[r2SCAN] hexagonal Ti2AlN (P63/mmc, hexagonal), Bi incorporated on the N sublattice: Bi Bader charge = -1.01 e, magnetic moment on the Bi atom = 0 Bohr magnetons, trace of the relaxation volume tensor = 32.1 Å3, closest Bi-Ti contact = 2.45 Å, closest Bi-N contact = 3.04 Å
[LAK ΔSCF on r2SCAN geometries] amorphous In-Ga-Zn-O (In:Ga:Zn = 1:3:6), O atom (neighbours Ga at 1.84 Å (which has 4 O), Zn at 1.96 Å (3 O), Zn at 2.09 Å (5 O), Zn at 2.23 Å (4 O); 2.83 Å from the defect) at an O vacancy holding one H (charge +1; as H on metal; the missing O was bonded to 1 Ga and 3 Zn; nearest metals Ga at 1.8 Å, Zn at 2.0 Å, Zn at 2.3 Å, Zn at 2.8 Å and Ga at 3.4 Å) (remark: not checked against measurements; a learned potential made the glass; without the cell's charged background, about 0.2 eV higher per unit of positive charge): ΔBE(O 1s) relative to the O mean in the defect-free film = 0.00 eV
[r2SCAN+rVV10] otherwise clean InSb(110), reaction H* → H(g) (desorption of a radical) at a surface In atom, a neighbouring Sb bears nothing, 1.80 nm² cell: initial-state length of the breaking In–H bond = 1.74 Å
[r2SCAN with semicore states] amorphous In-Ga-Zn-O (In:Ga:Zn = 5:1:3), O atom (bonded to 4 In at 2.15 to 2.26 Å), pristine structure from quench run 6 (remark: such values missed their lab check; a learned potential made the glass): C_Q(¹⁷O) = -1.55 MHz
[HSE06] wurtzite GaN (P63mc), Ca on Ga's site next to interstitial F, charge -1, spin 1/2, about C1 symmetry, nucleus: Ga with 4 N at 1.89 to 1.94 Å, 1.89 Å from the atom with the most spin: nuclear quadrupole coupling constant (NQCC) of gallium-69 = 18.6 MHz, EFG asymmetry parameter η = 0.38, Voronoi atomic spin population ρ = -0.002 electrons, s contribution to the site's PAW-sphere spin magnetisation = -0.007 electrons, p-orbital spin population in the atom's PAW sphere = -0.006 electrons, d-projected spin magnetization within the atom's PAW sphere = 0.013 electrons
[harmonic transition-state theory on optB88-vdW//rev-vdW-DF2] the reaction CH3CH(CH3)OH* → CH3CH(CH2)OH* + H* on Ir(111) precovered with 3.1 acac per nm², 1.61 nm² cell, acac: acetylacetonate (remark: the same calculation in rev-vdW-DF2 missed its lab check on clean surfaces' barriers; the layer has a lower arrangement that the search missed; the layer rearranges into a higher form than its reference, and a lower one may exist; the search may have missed a lower arrangement of the layer; may be too fast, as any rise to the separated fragments isn't counted): base-10 logarithm of the forward reaction rate constant in s⁻¹ at 200 °C = -2.1, base-10 logarithm of the forward reaction rate constant in s⁻¹ at 300 °C = 0.4, base-10 logarithm of the forward reaction rate constant in s⁻¹ at 400 °C = 2.1, log10(reaction probability per collision from the gas) at 300 °C, site blocking by the layer ignored = -13.4
[LAK on r2SCAN geometries] amorphous Ga-Zn-O with Ga:Zn = 1:1, O atom (neighbours Ga at 1.93 Å (which has 4 O), Zn at 2.00 Å (4 O), Zn at 2.04 Å (4 O), Ga at 2.14 Å (4 O); 2.56 Å from the defect) at an O vacancy holding one H (charge +1; as H on metal; the missing O was bonded to 3 Ga; nearest metals Ga at 1.9 Å, Ga at 2.4 Å, Ga at 2.8 Å, Zn at 2.9 Å and Zn at 3.4 Å) (remark: such values missed their lab check; a learned potential made the glass): C_Q(¹⁷O) = 1.79 MHz, EFG asymmetry parameter η = 0.34
[r2SCAN on HSE06 geometries] wurtzite AlN (P63mc), Li on Al's site next to Sc on Al's site, charge 0, spin 1, about Cs symmetry, nucleus: N with 3 Al at 1.88 to 1.91 Å and 1 Li at 2.16 Å, with the most spin, mean of 2 alike: ¹⁴N quadrupole coupling constant e²qQ/h = 4.89 MHz, Voronoi atomic spin population ρ = 0.670 electrons
[PBEsol] lone Re ad-atom on Pt(111) (remark: the same calculation in r2SCAN+rVV10 missed its lab check on metal adatoms): adatom adsorption energy E_ads (gas-phase atom as zero, negative if bound) = -5.790 eV
[r2SCAN+rVV10 on r2SCAN geometries] clean Si0.5Ge0.5(100) p(2x2) slab with tilted dimers, one impact of a neutral 5 eV H atom, incident along the normal, aimed at a point 0.1 Å from the highest Si atom, on a line that passes 0.10 Å from Si 0.9 Å below the top and 1.97 Å from Ge 3.1 Å below the top, slab at 0 K, at the moment of the greatest force on the projectile (remark: not checked against measurements; one trajectory, not a mean): potential energy referenced to the undisturbed surface and a distant projectile = 4.69 eV
[RPBE//rev-vdW-DF2] *CHNH2 → *CHNH + *H on Mo5Si3(110) (Si-terminated): activation energy from the adsorbed reactant = 1.37 eV
[r2SCAN] BN (F-43m), O on N's site next to interstitial H, charge 0, C3v symmetry, local vibrational mode: the highest of 2, mainly a stretch of B-H: ν_harm = 3079 1/cm, harmonic vibrational frequency of the deuterated defect (H → D) = 2245 1/cm, mode frequency in the harmonic approximation with boron-10 substituted for one boron-11 atom 1.12 Å from the defect's hydrogen = 3087 1/cm
[rev-vdW-DF2] clean aluminum (111) surface, ordered monolayer of the carboxylic acid C7H5F9O2 (R-COOH → RCOO* + ½ H2, R = 1H,1H,2H,2H-perfluorohexyl), molecular coverage 2.42 nm⁻², 1 per periodic cell (remark: this kind of calculation missed its lab check; such tilts were far too large): chain tilt angle from the surface normal = 65 °
[PBEsol] (0001) surface of β-Si3N4 bearing 6.0 NH2 and 6.0 NH per square nanometer, band of the scissor of NH2 bonded to Hf (mixed with the scissor of NH2 bonded to Hf and Si; scissor of NH2 bonded to Si; 2 modes per cell) at the reacting site before the step N-HfCl(NH2)2* + NH3 → N-Hf(NH2)3* + HCl (earlier: HfCl4 binds at N-H and loses Cl as HCl, then NH3 replaces the grafted group's Cl with NH2, releasing HCl (twice)), in-plane cell area of 1.5 nm² (remark: such values missed their lab check in r2SCAN+rVV10): intensity-weighted average harmonic wavenumber = 1470 1/cm
[r2SCAN+rVV10//rev-vdW-DF2] reaction HCOOH* → HCO* + OH* on Ru(0001) precovered with 1.3 dmbd per nm², 1.59 nm² cell, dmbd: 2,3-dimethylbutadiene (remark: the same calculation in rev-vdW-DF2 missed its lab check on clean surfaces' barriers): activation energy from the adsorbed reactant = 0.13 eV
[rev-vdW-DF2] conversion of the adsorbed copper complex Cu(dmap)2 into Cu(CH3N(CH3)CH2C(CH3)O)(dmap)* + H* on Al-terminated θ-CuAl2(001) bearing 2.7 CH3CH(CH2)CH3 per nm², 1.83 nm² cell, dmap: 1-dimethylamino-2-propoxide (remark: this method missed its lab check on clean surfaces' barriers; the surface itself rearranges; the search may have missed a lower arrangement of the layer; any barrier to entering the layer is left out): transition-state energy referenced to the vapour-phase reactant = -2.76 eV